We ran r2SCAN meta-GGA on a substitutional Ca impurity at the Nb site in AuNb₃ (space group Pm-3n) (1/24 substitution) and found that its DOS within ~0.4 eV of EF is 1.045 states/eV per atom.
We ran OFR2 on CrFrSe₂ (space group R-3m) (remark: doubtful: it includes the strain energy of another functional's geometry) and found that its enthalpy of formation is -0.87 eV atom⁻¹.
We ran r²SCAN-L on Sc substituting for Cu in Ba2CuO3 (space group Immm) (1 in 5) (remark: doubtful: a missing or small moment may come from starting with too little spin, or none) and found that its DOS within ~0.4 eV of EF is 0.159 states/eV per atom.
When a substitutional In impurity at the Ge site in C38-type manganese aluminum germanide (1/8 substitution) is calculated with r²SCAN+rVV10, the DOS within ~0.4 eV of EF is 0.354 states/eV per atom, the spin polarization near EF is 19.73 %, the total spin magnetic moment of the cell is 18.17 μ_B and the max. atomic spin moment ms is 2.576 μ_B.
When GaGe₂MgSr (100) (space group I-4m2) (slab thickness = 8.6 Å) is calculated with HSE06 hybrid DFT, the DOS within ~0.2 eV of EF is 0.345 states/eV per atom.
When Au₂SnSrZn (100) (space group I-4m2) (slab thickness = 6.6 Å) is calculated with PET-OMAD-S (machine-learned potential), the specific surface energy is 0.77 J/m².
We ran DFT-LDA on InPdU (10-10) (space group P-62m) (slab thickness = 12.4 Å) and found that its specific surface energy is 1.68 J/m².
We ran BLYP on Ag₃Co₄Ir (11-20) (space group P3m1) (slab thickness = 4.0 Å) and found that its magnetic moment per atom is 0.97 μB/atom.
We ran GGA-PBEsol on Na₂O₆TeZr (space group R-3) and found that its theoretical bandgap energy is 2.81 eV.
When a neutral Al-on-Sb antisite defect in Al₅AsSb₄ (space group I-4) (40-atom cell, chemical potentials of the pure elements) is calculated with PET-OMat-S (machine-learned potential), the defect formation enthalpy ΔHf is 2.29 eV.
When H substituting for O (3-fold site) in LaAlGeO5 (space group C2/c) (1 in 20) is calculated with r2SCAN meta-GGA, the substitutional energy is 6.48 eV.
We ran GGA-PBEsol on S substituting for O in Ba2FeNbO6 (space group Fm-3m) (1 in 24) (remark: not the ground state; doubtful: the moment doesn't fit the electron count, so bands are partly filled on this k-mesh) and found that its total spin magnetic moment of the cell is 19.58 μ_B and its max. atomic spin moment ms is 3.794 μ_B.
We ran GGA-PBEsol on the (11-20) surface of YAgSe2 (space group P-3m1) (8.0 Å film) and found that its E_vac − E_VBM is 5.23 eV.
We ran DFT-LDA on Hg₄S₅Zn (100) (space group I-4m2) (slab thickness = 6.1 Å) (remark: doubtful: it includes the strain energy of another functional's geometry) and found that its specific surface energy is 0.51 J/m².
We ran GGA-PBEsol on VMnNi14 (space group P4/mmm) and found that its cell parameter a is 4.924 Å and its cell length c is 6.953 Å.
When BaMgSi (space group Pnma) is calculated with evGW@r²SCAN, the theoretical bandgap energy is 0.32 eV.